Q: What does HSE06 give for Zr₂Fe₃W in R3̄m?
A: The formation energy is -0.01 eV/atom.

Task: estimate the HSE06 result for Y₃HfO in Pm3̄m (remark: doubtful: it includes the strain energy of another functional's geometry).
Answer: formation energy -1.02 eV/atom

Q: What does MS-B86bl give for CrTi₂HfN₄ in Cm (remark: doubtful: it includes the strain energy of another functional's geometry)?
A: The formation energy is -1.30 eV/atom.

Task: estimate the MACE-MPA-0 (machine-learned potential) result for LiMgIr₄Sn₄ in Pmm2 (1/1 superlattice).
Answer: formation energy -0.30 eV/atom

Experimentally, HgCN2 (phase not stated) has a formation enthalpy of 276 kJ/mol (298 K).
Task: estimate the GGA-PBEsol result for mercury(II) cyanamide (HgCN₂) in R3̄m.
Answer: formation energy 0.48 eV/atom

Q: What does GGA-PBEsol give for HfRh2AsP in P3m1 (3 + 3 superlattice)?
A: The formation energy is -0.83 eV/atom.

Q: What does HSE06 give for orthorhombic MnNiSi (remark: doubtful: it includes the strain energy of another functional's geometry)?
A: The formation energy is -0.40 eV/atom.

Q: What does GGA-PBEsol give for CdZn2BiSb in P-3m1 (2 + 2 superlattice)?
A: The formation energy is 0.09 eV/atom.

Task: estimate the AM05 result for Mg2Ag2AsP in P4mm (1 + 1 superlattice) (remark: doubtful: it includes the strain energy of another functional's geometry).
Answer: formation energy -0.28 eV/atom

Task: estimate the HSE06 result for WRh₂Ni in Amm2.
Answer: formation energy -0.20 eV/atom

Task: estimate the HSE06 result for HfPdRuCu in P4/mmm (1 + 1 superlattice) (remark: doubtful: it includes the strain energy of another functional's geometry).
Answer: formation energy -0.60 eV/atom

Task: estimate the LDA result for In₂H₂SeS in P1̄ (2/2 superlattice) (remark: doubtful: it includes the strain energy of another functional's geometry).
Answer: formation energy -0.35 eV/atom

Q: What does GGA-PBEsol give for Ba4GeP in P4/mmm?
A: The formation energy is -0.68 eV/atom.

Task: estimate the GGA-PBEsol result for TaPt3 in P-6m2.
Answer: formation energy -0.34 eV/atom

Q: What does r²SCAN give for Sn₂Ge₂SPoTe₂ in Cmm2 (2/2 superlattice)?
A: The formation energy is -0.11 eV/atom.

Task: estimate the OFR2 result for YPtGe2 in Cmcm (remark: doubtful: it includes the strain energy of another functional's geometry).
Answer: formation energy -0.84 eV/atom

Q: What does r²SCAN give for antiperovskite Sc3InN in Pm-3m?
A: The formation energy is -1.29 eV/atom.

Q: What does GGA-PBEsol give for CoPt₂NiAl₄ in Pmmm?
A: The formation energy is -0.79 eV/atom.

Q: What does HSE06 give for MgAl₂Se₄ in P4̄2m?
A: The formation energy is -1.13 eV/atom.

Task: estimate the r2SCAN+SOC result for RhAuCd₂In₂ in P4mm (1/1 superlattice).
Answer: formation energy -0.25 eV/atom

Task: estimate the LDA result for IrSnS in P2₁/c (remark: doubtful: it includes the strain energy of another functional's geometry).
Answer: formation energy -0.58 eV/atom

Task: estimate the N12 result for LiAuP2 in Cc (remark: doubtful: it includes the strain energy of another functional's geometry).
Answer: formation energy -0.28 eV/atom

Task: estimate the r2SCAN+rVV10 result for Hf3Zr3Pt4Ni2 in Pm (1 + 1 superlattice).
Answer: formation energy -0.94 eV/atom

Q: What does r²SCAN give for VWB₄ in Pmma (2/2 superlattice)?
A: The formation energy is -0.40 eV/atom.